We ran r2SCAN+rVV10 on BaLa2S4 (I-42d) and found that its first-order pressure coefficient of the electronic gap is -15.7 meV/GPa, its calculated band gap volume deformation potential is 1.04 eV, its calculated direct-gap volume deformation potential aV is 0.71 eV and its bulk modulus B is 66.3 GPa.